Task: estimate the r2SCAN result for tetragonal BaZr2Ir4Al2 intermetallic [P4/nmm].
Answer: calculated density 10.82 g cm⁻³, E_coh 6.25 eV per atom and electronic DOS g(EF) 0.602 per eV per atom

Task: estimate the r²SCAN+rVV10 result for inverse perovskite Ba3SiO.
Answer: calculated density 4.86 g cm⁻³, formation energy with respect to competing phases 115 meV atom⁻¹ and E_coh 4.20 eV per atom

Task: estimate the vdW-DF3-opt2 result for monoclinic As4P7 [C2/c].
Answer: calculated density 3.37 g cm⁻³ and formation energy with respect to competing phases 69 meV atom⁻¹

Task: estimate the r2SCAN result for monoclinic CsNaSr6Nb16O32 [Pm].
Answer: calculated density 5.79 g cm⁻³, formation energy with respect to competing phases 24 meV atom⁻¹, E_coh 6.48 eV per atom and electronic DOS g(EF) 0.11 per eV per atom

Task: estimate the r2SCAN result for monoclinic Co2NiGe3 (cobalt nickel germanide) [C2/m].
Answer: calculated density 8.35 g cm⁻³, formation energy with respect to competing phases 42 meV atom⁻¹, E_coh 4.41 eV per atom and electronic DOS g(EF) 0.33 per eV per atom

Task: estimate the r2SCAN result for rhombohedral GaHf4S8 (gallium hafnium sulfide) [R-3m].
Answer: calculated density 5.44 g cm⁻³, formation energy with respect to competing phases 57 meV atom⁻¹, E_coh 5.60 eV per atom and electronic DOS g(EF) 0.32 per eV per atom

Q: What does r²SCAN+U+rVV10 give for monoclinic BC19N4 [Cm]?
A: The calculated density is 2.32 g cm⁻³, the formation energy with respect to competing phases is 69 meV atom⁻¹ and the electronic DOS g(EF) is 0.05 per eV per atom.

Task: estimate the r2SCAN result for trigonal FeCoPd10 intermetallic [P3m1].
Answer: calculated density 11.22 g cm⁻³, formation energy with respect to competing phases 30 meV atom⁻¹, E_coh 4.25 eV per atom and electronic DOS g(EF) 1.01 per eV per atom

Q: What does r²SCAN+rVV10 give for monoclinic Ag2CdGeS4 [Pc]?
A: The calculated density is 4.84 g cm⁻³, the formation energy with respect to competing phases is -11 meV atom⁻¹ and the E_coh is 3.44 eV per atom.
Experiment gives Ag2CdGeS4 (orthorhombic, Pmn2_1, Pmn21) a density of 4.8334 g/cm³ (X-ray density).

Q: What does r²SCAN+rVV10 give for CuIrTe4 [P2/m]?
A: The calculated density is 8.71 g cm⁻³, the formation energy with respect to competing phases is 55 meV atom⁻¹, the E_coh is 3.78 eV per atom and the electronic DOS g(EF) is 0.43 per eV per atom.

Q: What does r²SCAN+rVV10 give for orthorhombic CsHf4Si6Te2 [Cmmm]?
A: The calculated density is 7.90 g cm⁻³, the formation energy with respect to competing phases is 42 meV atom⁻¹, the E_coh is 5.47 eV per atom and the electronic DOS g(EF) is 0.24 per eV per atom.

Q: What does r²SCAN+rVV10 give for Heusler Ru2HfSn?
A: The calculated density is 12.75 g cm⁻³, the formation energy with respect to competing phases is -163 meV atom⁻¹ and the E_coh is 6.60 eV per atom.

Q: What does r2SCAN give for triclinic Na3Ga(PO4)2 [P-1]?
A: The calculated density is 3.22 g cm⁻³, the formation energy with respect to competing phases is -8 meV atom⁻¹ and the E_coh is 4.93 eV per atom.

Task: estimate the revTPSS result for rhombohedral LaIr3 intermetallic [R-3m].
Answer: calculated density 16.37 g cm⁻³ and electronic DOS g(EF) 0.91 per eV per atom

Task: estimate the r²SCANh result for monoclinic UHf23CO23N16 [Pm].
Answer: calculated density 9.16 g cm⁻³

Task: estimate the r2SCAN result for orthorhombic Y2PtGeH [Amm2].
Answer: calculated density 8.13 g cm⁻³, E_coh 4.97 eV per atom and electronic DOS g(EF) 0.579 per eV per atom

Q: What does r²SCAN+rVV10 give for Cu2ZnSiS4 [I-42m]?
A: The calculated density is 4.10 g cm⁻³, the formation energy with respect to competing phases is 11 meV atom⁻¹ and the E_coh is 4.04 eV per atom.
Measurements on Cu2ZnSiS4 (orthorhombic, Pmn21) find a density of 3.964 g/cm³ (calculated from X-ray cell).

Q: What does r2SCAN give for Cs4ZnSe3 [P21/m]?
A: The calculated density is 4.06 g cm⁻³, the formation energy with respect to competing phases is 7 meV atom⁻¹ and the E_coh is 2.73 eV per atom.

Task: estimate the r2SCAN result for monoclinic Al5O6 (aluminum oxide) [P2_1/m].
Answer: calculated density 3.23 g cm⁻³, E_coh 6.01 eV per atom and electronic DOS g(EF) 0.072 per eV per atom

Task: estimate the r²SCAN+rVV10 result for orthorhombic CuIrTe2 (copper iridium telluride) [Pnnm].
Answer: calculated density 10.54 g cm⁻³, formation energy with respect to competing phases 215 meV atom⁻¹, E_coh 4.22 eV per atom and electronic DOS g(EF) 0.35 per eV per atom

Q: What does r²SCAN+rVV10 give for monoclinic Cs2GaAlTe4 (cesium gallium aluminum telluride) [C2]?
A: The calculated density is 4.55 g cm⁻³, the formation energy with respect to competing phases is 22 meV atom⁻¹ and the E_coh is 3.22 eV per atom.

Q: What does r²SCAN+rVV10 give for (CH4)3(S6) [R3]?
A: The calculated density is 1.42 g cm⁻³, the formation energy with respect to competing phases is 20 meV atom⁻¹ and the E_coh is 3.48 eV per atom.

Q: What does r2SCAN give for orthorhombic CdNiHf2O7 (cadmium nickel hafnium oxide) [Cmcm]?
A: The calculated density is 8.84 g cm⁻³, the formation energy with respect to competing phases is 23 meV atom⁻¹ and the E_coh is 6.03 eV per atom.

Q: What does r2SCAN give for orthorhombic Ho2Ni2Cu intermetallic [Immm]?
A: The calculated density is 9.84 g cm⁻³, the formation energy with respect to competing phases is -7 meV atom⁻¹ and the electronic DOS g(EF) is 0.52 per eV per atom.